With MACE-MPA-0 (machine-learned potential), we obtain for YBiO4 (I41/amd) a volume per atom of 16.2 A^3/atom.